Simulation summary

Task: estimate the rev-vdW-DF2 result for CdSn3O4 (P4mm) (on the lattice of MgSn3O4).
Answer: theoretical minimum direct band gap 1.124 eV

Task: estimate the HSE result for monoclinic Ti<sub>2</sub>P<sub>2</sub>O<sub>9</sub> (P2<sub>1</sub>/c) (+1.6% uniaxial strain along [010], other dimensions held).
Answer: theoretical minimum direct band gap 4.712 eV

Q: What does r2SCAN+D4 give for Bi2SbGaS6 (R3m) (at 1.5 GPa)?
A: The theoretical minimum direct band gap is 0.791 eV.

Task: estimate the DFT-LDA result for rhombohedral InScO<sub>3</sub> (R3m).
Answer: theoretical minimum direct band gap 2.174 eV

Q: What does WC give for cubic K<sub>2</sub>SnCl<sub>6</sub> (Fm-3m)?
A: The theoretical minimum direct band gap is 2.383 eV.

Q: What does HSE give for brownmillerite-type Ca<sub>2</sub>Al<sub>2</sub>O<sub>5</sub> (at 2 GPa)?
A: The theoretical minimum direct band gap is 5.368 eV.

Q: What does HSE give for monoclinic Ga<sub>3</sub>Al<sub>5</sub>PAs<sub>7</sub> (Pm) (+1.6% uniaxial strain along [001])?
A: The theoretical minimum direct band gap is 1.875 eV, the total energy per atom referenced to zero strain is 2.326 meV per atom and the σ<sub>uniaxial</sub> (tensile > 0) is 2.127 GPa.

Q: What does vdW-DF2 give for orthorhombic CsLaCdS<sub>3</sub> (Cmcm)?
A: The theoretical minimum direct band gap is 2.576 eV.